According to LAK on r²SCAN geometries, an O atom (bonded to 1 In, 1 Ga and 1 Zn at 1.84 to 2.04 Å) in amorphous InGaZnO4 of low density (5.53 g/cm³) (defect-free, quenched sample 8) (remark: such values missed their lab check; a learned potential made the glass) has a quadrupole coupling C_Q of ¹⁷O of 5.22 MHz.